Simulation summary

## Ta2WMoP4 (Amm2)
LAK results
density of states within about 0.2 eV of the Fermi energy: 0.345 states/eV per atom

## HfPd5Zn (P4/mmm)
LDA (VWN) results
density of states within about 0.2 eV of the Fermi energy: 0.540 states/eV per atom

## La<sub>2</sub>PdIrIn<sub>4</sub> (Amm2)
vdW-DF-cx results
density of states within about 0.2 eV of the Fermi energy: 0.657 states/eV per atom

## V<sub>4</sub>Mo<sub>3</sub> (R-3m)
AM05 results
density of states within about 0.2 eV of the Fermi energy: 0.888 states/eV per atom

## BaMn<sub>2</sub>BiAs (I4mm)
v2-sregTM results
remark: not the ground state
density of states within about 0.2 eV of the Fermi energy: 0.575 states/eV per atom
spin polarization around the Fermi energy: -28.40 %
largest local spin magnetic moment μ<sub>spin</sub>: 2.382 μB

## Tl7Sn3 (C2/m)
HSEsol results
density of states within about 0.2 eV of the Fermi energy: 0.375 states/eV per atom

## Co<sub>2</sub>HfSi<sub>2</sub> (I4/mmm), shear strain of +3.6% between the [100] and [001] directions
AM05 results
density of states within about 0.2 eV of the Fermi energy: 0.512 states/eV per atom
total energy per atom referenced to zero strain: 6.481 meV atom⁻¹
shear stress component: 4.458 GPa

## SrRhNi (Imma)
AM05 results
density of states within about 0.2 eV of the Fermi energy: 0.884 states/eV per atom

## MgNi<sub>2</sub>Al (P4/mmm)
HSE06 results
density of states within about 0.2 eV of the Fermi energy: 0.254 states/eV per atom
mean Fermi velocity ⟨v<sub>F</sub>⟩: 10.25 10⁵ m/s

## SrIrAl<sub>4</sub>Si<sub>2</sub> (P4/mmm), cell parameters taken from CaIrAl<sub>4</sub>Si<sub>2</sub>
r²SCAN results
density of states within about 0.2 eV of the Fermi energy: 0.182 states/eV per atom

## TiMoCu (P4/nmm)
vdW-DF2 results
density of states within about 0.2 eV of the Fermi energy: 0.592 states/eV per atom

## GeSi<sub>3</sub> (Cc), uniaxial [100] strain of -1.5%
PBEsol results
density of states within about 0.2 eV of the Fermi energy: 0.149 states/eV per atom
total energy per atom referenced to zero strain: 1.903 meV atom⁻¹
σ (uniaxial, tension positive): -2.224 GPa

## CaYIrRh3 (R3m)
HSE06 results
density of states within about 0.2 eV of the Fermi energy: 0.584 states/eV per atom

## ZrTa2Ru3 (P4/mmm)
WC results
density of states within about 0.2 eV of the Fermi energy: 0.840 states/eV per atom

## InGa3NAs3 (Amm2)
PBEsol results
density of states within about 0.2 eV of the Fermi energy: 0.228 states/eV per atom

## Y<sub>2</sub>NiSi (Amm2)
r²SCAN results
density of states within about 0.2 eV of the Fermi energy: 0.778 states/eV per atom
mean Fermi velocity ⟨v<sub>F</sub>⟩: 2.357 10⁵ m/s

## Mo3Cr (Immm), +2% biaxial strain in the (001) plane
HSE06 results
density of states within about 0.2 eV of the Fermi energy: 0.454 states/eV per atom
mean Fermi velocity ⟨v<sub>F</sub>⟩: 7.554 10⁵ m/s
total energy per atom referenced to zero strain: 16.89 meV atom⁻¹
half-trace of the in-plane stress tensor (compression negative): 9.139 GPa

## Ti<sub>5</sub>W<sub>4</sub> (P-3m1)
HISS results
density of states within about 0.2 eV of the Fermi energy: 0.740 states/eV per atom

## NiSnGe (F-43m)
r²SCAN results
density of states within about 0.2 eV of the Fermi energy: 0.355 states/eV per atom
mean Fermi velocity ⟨v<sub>F</sub>⟩: 8.343 10⁵ m/s
direction-averaged Drude plasma frequency: 6.184 eV
mean ρ<sub>0</sub> × λ over crystal directions: 11.43 10⁻¹⁶ Ω m²

## Ca<sub>6</sub>Mg<sub>2</sub>N (Fm-3m)
HSE06 results
density of states within about 0.2 eV of the Fermi energy: 0.566 states/eV per atom

## WZrS2Se2 (P3m1, No. 156), constrained to the WVS2Se2 lattice
LDA results
density of states within about 0.2 eV of the Fermi energy: 0.349 states/eV per atom

## Ba<sub>2</sub>Au (Amm2)
HSE06 results
density of states within about 0.2 eV of the Fermi energy: 0.720 states/eV per atom
mean Fermi velocity ⟨v<sub>F</sub>⟩: 4.198 10⁵ m/s

## InGaTe (P3m1), uniaxial [0001] strain of +2%, laterally clamped
vdW-DF3-opt2 results
density of states within about 0.2 eV of the Fermi energy: 0.267 states/eV per atom
mean Fermi velocity ⟨v<sub>F</sub>⟩: 7.415 10⁵ m/s

## ZnPdAu6 (I4/mmm), on the lattice of CdPdAu6
SCAN results
remark: doubtful
density of states within about 0.2 eV of the Fermi energy: 0.320 states/eV per atom

## Al<sub>4</sub>BP<sub>4</sub>Sb (R3m), under 3 GPa
r²SCAN results
density of states within about 0.2 eV of the Fermi energy: 0.107 states/eV per atom

## CsIn5Bi2 (P3m1), on the lattice of CsNa5Bi2
TASK results
density of states within about 0.2 eV of the Fermi energy: 0.510 states/eV per atom

## CaRuCuSi<sub>2</sub> (I-4m2)
r²SCAN results
density of states within about 0.2 eV of the Fermi energy: 0.517 states/eV per atom
direction-averaged Drude plasma frequency: 4.267 eV
ab-plane unscreened plasma frequency: 4.532 eV
unscreened plasma frequency along c: 3.679 eV
mean ρ<sub>0</sub> × λ over crystal directions: 13.22 10⁻¹⁶ Ω m²
ρλ figure of merit for basal-plane transport: 11.47 10⁻¹⁶ Ω m²

## Co<sub>2</sub>MoSi<sub>3</sub> (P-4m2)
PBEsol results
density of states within about 0.2 eV of the Fermi energy: 0.054 states/eV per atom
isotropic shear modulus μ (Hill approximation): 105.2 GPa
modulus of elasticity (Hill average): 270.3 GPa
elastic modulus C<sub>11</sub>: 369.9 GPa
elastic modulus C<sub>12</sub>: 110.7 GPa
elastic modulus C<sub>13</sub>: 142.7 GPa

## ScVN<sub>2</sub> (R-3m), cell parameters taken from ScTiN<sub>2</sub>
PBEsol results
density of states within about 0.2 eV of the Fermi energy: 0.490 states/eV per atom
mean Fermi velocity ⟨v<sub>F</sub>⟩: 3.263 10⁵ m/s
direction-averaged Drude plasma frequency: 3.975 eV
ab-plane unscreened plasma frequency: 4.329 eV
unscreened plasma frequency along c: 3.149 eV
mean ρ<sub>0</sub> × λ over crystal directions: 11.71 10⁻¹⁶ Ω m²

## Zr<sub>2</sub>CoAs<sub>4</sub> (P-4m2)
HSE06 results
density of states within about 0.2 eV of the Fermi energy: 0.353 states/eV per atom
isotropic shear modulus μ (Hill approximation): 58.19 GPa
modulus of elasticity (Hill average): 152.3 GPa
elastic modulus C<sub>11</sub>: 200.0 GPa
elastic modulus C<sub>12</sub>: 96.14 GPa
elastic modulus C<sub>13</sub>: 99.61 GPa

## DyY<sub>2</sub>Si<sub>6</sub> (R-3m)
HSE06 results
density of states within about 0.2 eV of the Fermi energy: 0.520 states/eV per atom
spin polarization around the Fermi energy: 0.71 %
largest local spin magnetic moment μ<sub>spin</sub>: 5.026 μB

## Sr<sub>2</sub>Fe<sub>2</sub>OS<sub>2</sub>Br<sub>2</sub> (I4/mmm)
PBEsol+SOC results
density of states within about 0.2 eV of the Fermi energy: 0.506 states/eV per atom
largest local spin magnetic moment μ<sub>spin</sub>: 3.402 μB
largest absolute orbital contribution to an atom's magnetic moment: 0.058 μB